Calculated properties

| crystal | symmetry | system | functional | isotropic ¹¹B hyperfine coupling a [MHz] | axial ¹¹B hyperfine coupling b (A∥ = a + 2b) [MHz] | quadrupole coupling eQVzz/h of ¹¹B [MHz] | net spin on the atom (in its Voronoi cell) [electrons] |
|---|---|---|---|---|---|---|---|
| h-BN | P63/mmc | N on B's site next to a vacancy of B, at the measured lattice, charge +1, spin 1, about C2v symmetry, nucleus: B with 3 N at 1.43 to 1.46 Å, 2.37 Å from the atom with the most spin, mean of 2 alike | PBEsol on HSE06 geometries | -0.32 | 1.46 | 3.09 | 0.049 |